According to DFT-PBEsol, Cd3Mg2SeTe4 [I-4m2] (at p = 2 GPa) (remark: doubtful) has a static relative permittivity of 9.7.

According to DFT-HSE06, Si3C [P3m1] (at p = 12 GPa) has an average DOS within approximately ±0.4 eV of the Fermi level of 0.260 states/eV per atom.

At the DFT-HSE06 level, Pt2NiAl [P4/mmm] shows a compression modulus of 232 GPa.

At the DFT-r2SCAN level, Zr2NbIr2 [Immm] (in the Zr2NbCo2 lattice) (remark: without LO-TO splitting) shows a top zone-centre optical mode of 326 cm-1.

According to DFT-HSE06, GeSbO2I [I4mm] has a volume of 19.2 Å3/atom.

At the SCAN level, SnSi3 [P-4m2] (uniaxial [100] strain of +3%) shows an E_strain of 8.750 meV/atom and a uniaxial stress σ (positive in tension) of 3.940 GPa.

According to DFT-r2SCAN, BaPbSn2F8 [Imm2] has a speed of sound (shear waves, polycrystal) of 1.537 km/s and a Debye temperature derived from elastic moduli of 194.8 K.

At the MACE-MPA-0 (machine-learned potential) level, Zr3NbSi4 [Pm] shows a Hill-averaged shear modulus GH of 102.8 GPa, a modulus of elasticity (Hill average) of 253.8 GPa, a ν_VRH of 0.234, a longitudinal sound velocity vl (polycrystalline) of 7.126 km/s, a speed of sound (shear waves, polycrystal) of 4.200 km/s and a Debye temperature derived from elastic moduli of 538.4 K.

According to r2SCAN+SOC, Au2Ge2BiSb [Pm] has a volume of 22.9 Å3/atom.

At the DFT-PBEsol level, MgCd2HgS4 [I-42m] (+0.5% biaxial strain parallel to (001)) shows a volume of 24.3 Å3/atom.

According to GW (G₀W₀@r2SCAN), YSc2InN4 [P4mm] (+1.5% biaxial strain in the (001) plane) has a computed bandgap energy of 1.43 eV.

At the DFT-r2SCAN level, Sc4Te7Se [P1] shows an average DOS within approximately ±0.4 eV of the Fermi level of 0.107 states/eV per atom, a largest normal-mode wavenumber at the simulation cell's Brillouin-zone center of 247.5 cm-1 and a ΔE_mix vs. C2/m ScSe2 and C2/m ScTe2 of 19.90 meV/atom.

According to DFT-PBEsol, K2NaLiCu4Se4 [C2/m] has a Debye temperature derived from elastic moduli of 272.4 K.

At the SevenNet-0 (machine-learned potential) level, CdCuOS [P4/nmm] (+0.75% biaxial strain parallel to (100)) shows an E_strain of 0.610 meV/atom and a ⟨σ∥⟩ (tension positive) of 0.827 GPa.

According to DFT-HSE06, BaCu2Al [R-3m] has an average DOS within approximately ±0.2 eV of the Fermi level of 0.456 states/eV per atom and an avg. Fermi velocity vF of 6.605 10⁵ m/s.

According to PET-OMAD-S (machine-learned potential), In4TeN3 [Pm-3m] has a Hill-averaged shear modulus GH of 54.43 GPa, a modulus of elasticity (Hill average) of 136.0 GPa, a largest normal-mode wavenumber at the simulation cell's Brillouin-zone center of 311.0 cm-1, a ν_VRH of 0.249, a longitudinal sound velocity vl (polycrystalline) of 4.677 km/s and a speed of sound (shear waves, polycrystal) of 2.702 km/s.